First-principles data

formula, system, method, remark, result
gas-phase reaction [MgI2]2 → 2 MgI2, -, ωB97M-V//PBE0-D3(BJ), not checked against measurements, dissociation enthalpy (T = 298 K) 137.5 kJ/mol; Gibbs free energy of reaction at 298 K and 1 bar 95 kJ/mol; Gibbs free energy of reaction at 500 K and 1 bar 63 kJ/mol; Gibbs free energy of reaction at 700 K and 1 bar 32 kJ/mol
a-InGaZnO4 cooled at a rate of 3 × 10¹² K/s, "O atom (bonded to 2 In, 1 Ga and 1 Zn; 2.71 Å from the defect) at interstitial H (charge -1; as H on metal; nearest metals Zn at 1.6 Å, Zn at 1.9 Å, In at 2.5 Å, Zn at 2.7 Å and In at 2.8 Å)", r2SCAN meta-GGA, "such values missed their lab check; a learned potential made the glass; usually not the lowest form at this charge; includes a lasting rearrangement of the glass; the sign means little, as η is near 1", ¹⁷O quadrupole coupling constant (C_Q) -2.41 MHz; EFG asymmetry parameter η 0.92